Simulation summary

crystal & case & method & result \\
\hline
gaseous GeMe(NH2)2 & name: diamido(methyl)germanium & ωB97M-V//ωB97X-D3(BJ) & germanium 4p content of the orbital containing the added electron in the relaxed negative ion 50 %; germanium 4s content of the orbital containing the added electron in the relaxed negative ion 23 %; hydrogen 1s content of the orbital containing the added electron in the relaxed negative ion 8 %; carbon 2p content of the orbital containing the added electron in the relaxed negative ion 7 %; nitrogen 2p content of the orbital containing the added electron in the relaxed negative ion 7 %; r.m.s. radius of the attached electron's orbital in the geometry-optimised anion 1.9 Å \\
gaseous GeMe2(OMe) & name: methoxodimethylgermanium & ωB97M-V//ωB97X-D3(BJ) & germanium 4p content of the orbital containing the added electron in the relaxed negative ion 47 %; germanium 4s content of the orbital containing the added electron in the relaxed negative ion 20 %; carbon 2p content of the orbital containing the added electron in the relaxed negative ion 12 %; oxygen 2p content of the orbital containing the added electron in the relaxed negative ion 9 %; hydrogen 1s content of the orbital containing the added electron in the relaxed negative ion 6 %; r.m.s. radius of the attached electron's orbital in the geometry-optimised anion 2.0 Å \\
gaseous GeH2(iPr) & name: dihydrido(isopropyl)germanium & ωB97M-V//ωB97X-D3(BJ) & germanium 4p content of the orbital containing the added electron in the relaxed negative ion 66 %; germanium 4s content of the orbital containing the added electron in the relaxed negative ion 17 %; hydrogen 1s content of the orbital containing the added electron in the relaxed negative ion 8 %; carbon 2p content of the orbital containing the added electron in the relaxed negative ion 7 %; r.m.s. radius of the attached electron's orbital in the geometry-optimised anion 1.9 Å \\
gaseous Ge(OMe) & name: methoxogermanium & ωB97M-V//ωB97X-D3(BJ) & germanium 4p content of the orbital containing the added electron in the relaxed negative ion 91 %; oxygen 2p content of the orbital containing the added electron in the relaxed negative ion 7 %; r.m.s. radius of the attached electron's orbital in the geometry-optimised anion 2.1 Å \\
gaseous GeF & name: fluorogermylidyne radical & ωB97M-V//ωB97X-D3(BJ) & germanium 4p content of the orbital containing the added electron in the relaxed negative ion 94 %; fluorine 2p content of the orbital containing the added electron in the relaxed negative ion 5 %; r.m.s. radius of the attached electron's orbital in the geometry-optimised anion 2.0 Å \\